Calculated properties

ωB97M-V//ωB97X-D3(BJ) gives gaseous Ir(NMe2) (name: (dimethylamido)iridium) a contribution of iridium 5d atomic orbitals to the molecular orbital holding the excess electron in the relaxed anion of 71 %, a contribution of iridium 6s atomic orbitals to the molecular orbital holding the excess electron in the relaxed anion of 11 %, a contribution of nitrogen 2p atomic orbitals to the molecular orbital holding the excess electron in the relaxed anion of 9 %, a contribution from outside the free atoms' occupied shells to the extra electron's orbital in the optimised anion of 4 % and a √⟨r²⟩ of the excess-electron orbital at the anion's equilibrium structure of 1.6 Å.
ωB97M-V//ωB97X-D3(BJ) predicts that gaseous Ir(EtCp)(C2H4) (name: (ethylcyclopentadienyl)(ethylene)iridium) has a contribution of iridium 5d atomic orbitals to the molecular orbital holding the excess electron in the relaxed anion of 55 %, a contribution of carbon 2p atomic orbitals to the molecular orbital holding the excess electron in the relaxed anion of 33 %, a contribution of hydrogen 1s atomic orbitals to the molecular orbital holding the excess electron in the relaxed anion of 4 % and a √⟨r²⟩ of the excess-electron orbital at the anion's equilibrium structure of 1.9 Å.
ωB97M-V//ωB97X-D3(BJ) gives gaseous Ir(PF3)3 (name: tris(trifluorophosphine)iridium) a contribution of iridium 5d atomic orbitals to the molecular orbital holding the excess electron in the relaxed anion of 49 %, a contribution of phosphorus 3p atomic orbitals to the molecular orbital holding the excess electron in the relaxed anion of 22 %, a contribution of phosphorus 3s atomic orbitals to the molecular orbital holding the excess electron in the relaxed anion of 13 %, a contribution of fluorine 2p atomic orbitals to the molecular orbital holding the excess electron in the relaxed anion of 9 %, a contribution from outside the free atoms' occupied shells to the extra electron's orbital in the optimised anion of 7 % and a √⟨r²⟩ of the excess-electron orbital at the anion's equilibrium structure of 1.8 Å.
ωB97M-V//ωB97X-D3(BJ) gives gaseous IrI(CO) (name: carbonyliodoiridium) a contribution of iridium 5d atomic orbitals to the molecular orbital holding the excess electron in the relaxed anion of 51 %, a contribution of iridium 6s atomic orbitals to the molecular orbital holding the excess electron in the relaxed anion of 44 % and a √⟨r²⟩ of the excess-electron orbital at the anion's equilibrium structure of 1.5 Å.
ωB97M-V//ωB97X-D3(BJ) predicts that gaseous Ir(dmae)2 (name: bis(2-dimethylaminoethoxo)iridium) (remark: more diffuse functions might bind the anion more; the ion is at best metastable) has a contribution of iridium 5d atomic orbitals to the molecular orbital holding the excess electron in the relaxed anion of 84 %, a contribution of oxygen 2p atomic orbitals to the molecular orbital holding the excess electron in the relaxed anion of 13 % and a √⟨r²⟩ of the excess-electron orbital at the anion's equilibrium structure of 1.4 Å.
ωB97M-V//ωB97X-D3(BJ) gives gaseous Ir(OAc)3 (name: tris(acetato)iridium) a contribution of iridium 5d atomic orbitals to the molecular orbital holding the excess electron in the relaxed anion of 81 %, a contribution of oxygen 2p atomic orbitals to the molecular orbital holding the excess electron in the relaxed anion of 13 % and a √⟨r²⟩ of the excess-electron orbital at the anion's equilibrium structure of 1.4 Å.
ωB97M-V//ωB97X-D3(BJ) gives gaseous IrMeF2 (name: difluoro(methyl)iridium) a contribution of iridium 5d atomic orbitals to the molecular orbital holding the excess electron in the relaxed anion of 80 %, a contribution of fluorine 2p atomic orbitals to the molecular orbital holding the excess electron in the relaxed anion of 13 % and a √⟨r²⟩ of the excess-electron orbital at the anion's equilibrium structure of 1.3 Å.
ωB97M-V//ωB97X-D3(BJ) predicts that gaseous IrI2 (name: iridium diiodide) has a contribution of iridium 5d atomic orbitals to the molecular orbital holding the excess electron in the relaxed anion of 88 %, a contribution of iodine 5p atomic orbitals to the molecular orbital holding the excess electron in the relaxed anion of 11 % and a √⟨r²⟩ of the excess-electron orbital at the anion's equilibrium structure of 1.5 Å.